Simulation summary

crystal  space group  functional  remark  conduction-band effective mass [m0]
BeZn2CdTe4  P-42m  DFT-r2SCAN  -  0.16
CrGe2  P6_222  DFT-r2SCAN  doubtful  2.16
Mg2BiSbO6  R-3  r2SCAN+rVV10  -  0.80
Cd2BiSbO6  R-3  PBEsol+U+D3(BJ)  doubtful  0.79
Pb2Zn3Se4Te  R3m  DFT-r2SCAN  -  0.60
GeAs2S4  R-3m  r2SCAN+rVV10  -  0.24
Ga3AlBAs5  R3m  TASK  -  0.11
SrCaMgS3  C2/c  DFT-r2SCAN  doubtful  0.44
Ra2Mg4Se5S  C2  DFT-r2SCAN  -  0.42
CdAl2GeN4  I-42m  DFT-PBEsol  -  0.23
BaTaNO2  P4mm  DFT-PBEsol  -  0.45
BiAsSeTe2  P2/m  HSE06+D3(BJ)  -  0.09
YInS3  R3c  DFT (LDA)  -  0.39
Ag3SeF  R3  DFT-r2SCAN  -  0.51
MgCd2ZnTe4  R3m  DFT-r2SCAN  -  0.12
EuY2O4I  P4/mmm  LDA+U+SOC  -  0.90
Li2CdSnTe4  I-4  DFT-PBEsol  -  0.41
LiInSeTe  R3m  vdW-DF-C09  -  0.12
Mg3HgS2Se2  R3m  DFT-r2SCAN  -  0.20
Mg3CdSTe3  R3m  DFT-HSE06  -  0.20
Sr4ZnO5  I4  DFT-r2SCAN  -  0.40
SrGe4O9  C2  DFT-PBEsol  -  0.34
cesium tantalate  Cmmm  DFT (LDA)  -  0.45
Y2SnSe4  C2/m  DFT-r2SCAN  doubtful  0.37